- KIn$_2$F$_7$ (Cmmm): r2SCAN lowest optical phonon at the zone centre (negative if imaginary) 53.48 cm⁻¹, mean electronic relative permittivity 2.196, long-wavelength refractive index (mean over directions) 1.482
- Ag$_2$Zn$_2$TeO$_6$ (C2/m), pressure: 8 GPa: PBEsol lowest optical phonon at the zone centre (negative if imaginary) 47.42 cm⁻¹
- K$_2$RhO$_2$F (P-3m1): r2SCAN+D3(BJ) lowest optical phonon at the zone centre (negative if imaginary) 106.7 cm⁻¹, mean electronic relative permittivity 4.490, long-wavelength refractive index (mean over directions) 2.119, birefringence (extraordinary less ordinary index) -0.613
- SrAg$_2$S$_2$ (P-3m1): optB88-vdW lowest optical phonon at the zone centre (negative if imaginary) 63.76 cm⁻¹